Task: estimate the transition-state theory with Eckart tunneling on PW6B95-D3(BJ)//ωB97X-D3(BJ) result for the gas-phase ligand exchange MoHCp(CO)3 + SiH2Cl2 → MoCpCl(CO)3 + SiH3Cl (remark: not checked against measurements; part of the path wasn't followed, so the barrier may be higher).
Answer: log10 of the rate constant in cm³ molecule⁻¹ s⁻¹ (100 °C, high-pressure limit) -35.5, log10 of the rate constant in cm³ molecule⁻¹ s⁻¹ (200 °C, high-pressure limit) -31.2, log10 of the rate constant in cm³ molecule⁻¹ s⁻¹ (300 °C, high-pressure limit) -28.4 and log10 of the rate constant in cm³ molecule⁻¹ s⁻¹ (400 °C, high-pressure limit) -26.3

Q: What does transition-state theory with Eckart tunneling on r2SCAN-D4//ωB97X-D3(BJ) give for the gas-phase ligand exchange TiH(CH3)Cp2 + SiH4 → TiH2Cp2 + SiH3CH3 (remark: not checked against measurements)?
A: The log10 of the rate constant in cm³ molecule⁻¹ s⁻¹ (100 °C, high-pressure limit) is -22.9, the log10 of the rate constant in cm³ molecule⁻¹ s⁻¹ (200 °C, high-pressure limit) is -21.3, the log10 of the rate constant in cm³ molecule⁻¹ s⁻¹ (300 °C, high-pressure limit) is -20.2 and the log10 of the rate constant in cm³ molecule⁻¹ s⁻¹ (400 °C, high-pressure limit) is -19.4.

Task: estimate the transition-state theory with Eckart tunneling on ωB97M-V//ωB97X-D3(BJ) result for the gas-phase protolysis Rh(MeCp)(chd) + HI → Rh(chd)I + MeCpH (MeCpH: 1-methylcyclopentadiene, chd: 1,3-cyclohexadiene) (remark: this method missed its lab check on rates).
Answer: log10 of the rate constant in cm³ molecule⁻¹ s⁻¹ (100 °C, high-pressure limit) -22.2, log10 of the rate constant in cm³ molecule⁻¹ s⁻¹ (200 °C, high-pressure limit) -20.4, log10 of the rate constant in cm³ molecule⁻¹ s⁻¹ (300 °C, high-pressure limit) -19.2 and log10 of the rate constant in cm³ molecule⁻¹ s⁻¹ (400 °C, high-pressure limit) -18.4

Task: estimate the transition-state theory with Eckart tunneling on ωB97M-V//ωB97X-D3(BJ) result for the gas-phase conversion of SiBr4 to SiBr3N(CH3)2 via protonolysis by HN(CH3)2 with release of HBr (remark: this method missed its lab check on rates).
Answer: log10 of the rate constant in cm³ molecule⁻¹ s⁻¹ (100 °C, high-pressure limit) -17.1, log10 of the rate constant in cm³ molecule⁻¹ s⁻¹ (200 °C, high-pressure limit) -16.6, log10 of the rate constant in cm³ molecule⁻¹ s⁻¹ (300 °C, high-pressure limit) -16.3 and log10 of the rate constant in cm³ molecule⁻¹ s⁻¹ (400 °C, high-pressure limit) -16.1

Q: What does transition-state theory with Eckart tunneling on PW6B95-D3(BJ)//ωB97X-D3(BJ) give for the gas-phase conversion of Rh(CH2CHCH2)3 to Rh(CH2CHCH2)2Br via protonolysis by HBr with release of CH3CHCH2 (remark: the same calculation in ωB97M-V missed its lab check on rates)?
A: The log10 of the rate constant in cm³ molecule⁻¹ s⁻¹ (100 °C, high-pressure limit) is -16.9, the log10 of the rate constant in cm³ molecule⁻¹ s⁻¹ (200 °C, high-pressure limit) is -16.3, the log10 of the rate constant in cm³ molecule⁻¹ s⁻¹ (300 °C, high-pressure limit) is -15.8 and the log10 of the rate constant in cm³ molecule⁻¹ s⁻¹ (400 °C, high-pressure limit) is -15.5.

Q: What does transition-state theory with Eckart tunneling on PBE0-D3(BJ)//ωB97X-D3(BJ) give for the gas-phase abstraction SiCl(CH3)3 + O → SiCl(CH2)(CH3)2 + OH?
A: The log10 of the rate constant in cm³ molecule⁻¹ s⁻¹ (100 °C, high-pressure limit) is -12.2, the log10 of the rate constant in cm³ molecule⁻¹ s⁻¹ (200 °C, high-pressure limit) is -12.1, the log10 of the rate constant in cm³ molecule⁻¹ s⁻¹ (300 °C, high-pressure limit) is -12.0 and the log10 of the rate constant in cm³ molecule⁻¹ s⁻¹ (400 °C, high-pressure limit) is -11.9.

Q: What does transition-state theory with Eckart tunneling on PW6B95-D3(BJ)//ωB97X-D3(BJ) give for the bimolecular gas-phase abstraction step CH3 + Ga(C2H5)3 → CH4 + Ga(CH3CH)(C2H5)2?
A: The log10 of the rate constant in cm³ molecule⁻¹ s⁻¹ (100 °C, high-pressure limit) is -16.0, the log10 of the rate constant in cm³ molecule⁻¹ s⁻¹ (200 °C, high-pressure limit) is -15.3, the log10 of the rate constant in cm³ molecule⁻¹ s⁻¹ (300 °C, high-pressure limit) is -14.8 and the log10 of the rate constant in cm³ molecule⁻¹ s⁻¹ (400 °C, high-pressure limit) is -14.5.

Task: estimate the transition-state theory with Eckart tunneling on PBE0-D3(BJ)//ωB97X-D3(BJ) result for the ligand redistribution GeH2(CH3)2(g) + Al(CH3)3(g) → GeH(CH3)3(g) + AlH(CH3)2(g) (remark: not checked against measurements).
Answer: log10 of the rate constant in cm³ molecule⁻¹ s⁻¹ (100 °C, high-pressure limit) -27.2, log10 of the rate constant in cm³ molecule⁻¹ s⁻¹ (200 °C, high-pressure limit) -24.6, log10 of the rate constant in cm³ molecule⁻¹ s⁻¹ (300 °C, high-pressure limit) -22.9 and log10 of the rate constant in cm³ molecule⁻¹ s⁻¹ (400 °C, high-pressure limit) -21.7

Task: estimate the transition-state theory with Eckart tunneling on PBE0-D3(BJ)//ωB97X-D3(BJ) result for the ligand redistribution BBr2CH3(g) + Al(CH3)3(g) → BBr(CH3)2(g) + Al(CH3)2Br(g) (remark: not checked against measurements; overstated, as the saddle lies below the reactants).
Answer: log10 of the rate constant in cm³ molecule⁻¹ s⁻¹ (100 °C, high-pressure limit) -14.2, log10 of the rate constant in cm³ molecule⁻¹ s⁻¹ (200 °C, high-pressure limit) -14.4, log10 of the rate constant in cm³ molecule⁻¹ s⁻¹ (300 °C, high-pressure limit) -14.4 and log10 of the rate constant in cm³ molecule⁻¹ s⁻¹ (400 °C, high-pressure limit) -14.4

Q: What does transition-state theory with Eckart tunneling on PBE0-D3(BJ)//ωB97X-D3(BJ) give for the gas-phase conversion of SiH3N(CH3)2 to SiH3NHC(CH3)3 via protonolysis by (CH3)3CNH2 with release of HN(CH3)2 (remark: the same calculation in ωB97M-V missed its lab check on rates)?
A: The log10 of the rate constant in cm³ molecule⁻¹ s⁻¹ (100 °C, high-pressure limit) is -28.5, the log10 of the rate constant in cm³ molecule⁻¹ s⁻¹ (200 °C, high-pressure limit) is -25.9, the log10 of the rate constant in cm³ molecule⁻¹ s⁻¹ (300 °C, high-pressure limit) is -24.2 and the log10 of the rate constant in cm³ molecule⁻¹ s⁻¹ (400 °C, high-pressure limit) is -22.9.

Q: What does transition-state theory with Eckart tunneling on PW6B95-D3(BJ)//ωB97X-D3(BJ) give for the gas-phase conversion of InH(CH3)2 to InH2(CH3) via protonolysis by H2 with release of CH4 (remark: the same calculation in ωB97M-V missed its lab check on rates)?
A: The log10 of the rate constant in cm³ molecule⁻¹ s⁻¹ (100 °C, high-pressure limit) is -31.1, the log10 of the rate constant in cm³ molecule⁻¹ s⁻¹ (200 °C, high-pressure limit) is -27.2, the log10 of the rate constant in cm³ molecule⁻¹ s⁻¹ (300 °C, high-pressure limit) is -24.6 and the log10 of the rate constant in cm³ molecule⁻¹ s⁻¹ (400 °C, high-pressure limit) is -22.7.

Q: What does transition-state theory with Eckart tunneling on PBE0-D3(BJ)//ωB97X-D3(BJ) give for the gas-phase ligand exchange GeCl3CH2CH3 + Zn(C2H5)2 → GeCl2(CH2CH3)2 + Zn(C2H5)Cl (remark: not checked against measurements)?
A: The log10 of the rate constant in cm³ molecule⁻¹ s⁻¹ (100 °C, high-pressure limit) is -25.7, the log10 of the rate constant in cm³ molecule⁻¹ s⁻¹ (200 °C, high-pressure limit) is -23.8, the log10 of the rate constant in cm³ molecule⁻¹ s⁻¹ (300 °C, high-pressure limit) is -22.5 and the log10 of the rate constant in cm³ molecule⁻¹ s⁻¹ (400 °C, high-pressure limit) is -21.6.

Task: estimate the transition-state theory with Eckart tunneling on PW6B95-D3(BJ)//ωB97X-D3(BJ) result for the gas-phase ligand exchange TiCpCl3 + AlCl3 → TiCl4 + AlCpCl2 (remark: not checked against measurements).
Answer: log10 of the rate constant in cm³ molecule⁻¹ s⁻¹ (100 °C, high-pressure limit) -27.9, log10 of the rate constant in cm³ molecule⁻¹ s⁻¹ (200 °C, high-pressure limit) -25.4, log10 of the rate constant in cm³ molecule⁻¹ s⁻¹ (300 °C, high-pressure limit) -23.8 and log10 of the rate constant in cm³ molecule⁻¹ s⁻¹ (400 °C, high-pressure limit) -22.6

Task: estimate the transition-state theory with Eckart tunneling on ωB97M-V//ωB97X-D3(BJ) result for the gas-phase conversion of BH2Br to BH3 via protonolysis by H2 with release of HBr (remark: this method missed its lab check on rates).
Answer: log10 of the rate constant in cm³ molecule⁻¹ s⁻¹ (100 °C, high-pressure limit) -25.1, log10 of the rate constant in cm³ molecule⁻¹ s⁻¹ (200 °C, high-pressure limit) -22.3, log10 of the rate constant in cm³ molecule⁻¹ s⁻¹ (300 °C, high-pressure limit) -20.4 and log10 of the rate constant in cm³ molecule⁻¹ s⁻¹ (400 °C, high-pressure limit) -19.1

Q: What does transition-state theory with Eckart tunneling on ωB97M-V//ωB97X-D3(BJ) give for the gas-phase oxidative addition Ir(hfac)(CO) + H2O → IrH(hfac)(OH)(CO) (hfac: hexafluoroacetylacetonate) (remark: this method missed its lab check on rates; overstated, as the saddle lies below the reactants; may be far slower at low pressure)?
A: The log10 of the rate constant in cm³ molecule⁻¹ s⁻¹ (100 °C, high-pressure limit) is -9.3, the log10 of the rate constant in cm³ molecule⁻¹ s⁻¹ (200 °C, high-pressure limit) is -9.4, the log10 of the rate constant in cm³ molecule⁻¹ s⁻¹ (300 °C, high-pressure limit) is -9.9 and the log10 of the rate constant in cm³ molecule⁻¹ s⁻¹ (400 °C, high-pressure limit) is -10.3.

Q: What does transition-state theory with Eckart tunneling on PBE0-D3(BJ)//ωB97X-D3(BJ) give for the gas-phase protolysis Rh(EtCp)(cod) + CH3OH → Rh(CH3O)(cod) + EtCpH (EtCpH: 1-ethylcyclopentadiene, cod: 1,5-cyclooctadiene) (remark: the same calculation in ωB97M-V missed its lab check on rates)?
A: The log10 of the rate constant in cm³ molecule⁻¹ s⁻¹ (100 °C, high-pressure limit) is -30.7, the log10 of the rate constant in cm³ molecule⁻¹ s⁻¹ (200 °C, high-pressure limit) is -26.5, the log10 of the rate constant in cm³ molecule⁻¹ s⁻¹ (300 °C, high-pressure limit) is -24.4 and the log10 of the rate constant in cm³ molecule⁻¹ s⁻¹ (400 °C, high-pressure limit) is -22.9.